amorphous Si₃N₄ surface with 4.3 NH₂ nm⁻² and 4.3 NH nm⁻², reaction N-H* + MoO2Cl2 → N-MoO2Cl* + HCl at a full inhibitor layer of benzotriazole (bound by benzotriazole + NH2* → C6H4N3* + NH3; 3.4 per nm²), 1.16 nm² supercell
functional: optB88-vdW//r²SCAN+rVV10
remark: not checked against measurements; its edge-sharing tetrahedra may be unusually reactive; one patch of a glass that a learned potential made; other bonds change too; the by-product is still bonded; the slab has a lower form
ΔE_rxn from separated reactants to the byproduct-bound intermediate: -0.32 eV

surface reaction CH₃CCHC(CH₂)O_ads → CH₃CCHC(CH)O_ads + H_ads on single-crystal Mo(321)
functional: r²SCAN+rVV10//rev-vdW-DF2
remark: not checked against measurements
ΔE of reaction with adsorbates at infinite separation: -0.44 eV

pristine Ru(0001), reaction Si(nPr)(OMe)3 → Si(nPr)(OMe)2* + OMe* (Si(nPr)(OMe)3 = trimethoxy(propyl)silane), 1.01 nm² supercell
functional: r²SCAN+rVV10
remark: not checked against measurements
annealed-surface reaction energy, separated reactants to adsorbed products: -2.34 eV

the reaction cyclo[C(CHCH)CCHCHCH]* → cyclo[C(CHC)CCHCHCH]* + H* on Rh(211)
functional: optB88-vdW//rev-vdW-DF2
remark: not checked against measurements
ΔE of reaction with adsorbates at infinite separation: -0.02 eV

otherwise H-passivated Si(001)-2×1 surface, reaction SiH3* → SiH* + H2(g) (elimination from an adsorbed fragment; the group's H leaves with one of its own H atoms) at the two atoms of one dimer (Si-SiH3 and Si-H), 2.36 nm² surface cell
functional: r²SCAN+rVV10
remark: not checked against measurements
ΔE_rxn (separated products): 2.08 eV
energy of reaction to the adsorbed products (desorption not included): 2.03 eV
E_des of the gaseous product: 0.05 eV

reaction of adsorbed NH₃ with adsorbed O to form adsorbed NH₂ and adsorbed OH on the Al-terminated (001) surface of θ-phase CuAl₂
functional: optB88-vdW//rev-vdW-DF2
remark: not checked against measurements
ΔE of reaction with adsorbates at infinite separation: 0.34 eV

pristine W(110), reaction Hf(NMe2)4 → C8H23HfN4* + H* (by C-H scission; Hf(NMe2)4 = tetrakis(dimethylamido)hafnium) at a full inhibitor layer of CF3COOH (bound by CF3COOH → C2OF3* + O* + ½ H2; 3.4 per nm²), 1.48 nm² supercell
functional: rev-vdW-DF2//r²SCAN+rVV10
remark: not checked against measurements; a product has no bond to the surface, and might desorb
ΔE, separated reactants → adsorbed products: -1.68 eV

pristine Cu(111), reaction [C2H5O]* + Hf(MeCp)2Me(OMe) → Me* + [C2H5O]Hf(MeCp)2(OMe) (Hf(MeCp)2Me(OMe) = methoxo(methyl)bis(methylcyclopentadienyl)hafnium) at a full inhibitor layer of ethanol (bound by EtOH → C2H5O* + ½ H2; 4.7 per nm²), less one molecule per cell,, 1.48 nm² supercell
functional: optB88-vdW//r²SCAN+rVV10
remark: not checked against measurements
ΔE, separated reactants → adsorbed products: -1.51 eV
ΔE_rxn (separated reactants → separated products): -0.51 eV